Computed values

With r²SCAN+rVV10, we obtain for a surface Ir atom (bonded to O and 9 Ir, and to Hf of the adsorbate; 1.3 Å below the adsorbate-free surface's top heavy atom) beside intact adsorbed Hf(NMe2)4 on Ir(111) slab with a p(2×2) array of O adatoms in threefold fcc positions (¼ monolayer) (coverage 0.98 per nm²) a bond length Ir-O of 2.12 Å, a shortest bond length Ir-Ir of 2.61 Å, a longest bond length Ir-Ir of 2.85 Å and a bond length Ir-Hf (to the adsorbate) of 2.79 Å.